Eu2Se3S (space group Imm2, orthorhombic) was studied in SOGGA (remark: doubtful: it includes the strain energy of another functional's geometry), where its EuSe2–EuS2 mixing energy (Immm endmembers as reference) equals 21.88 meV per atom.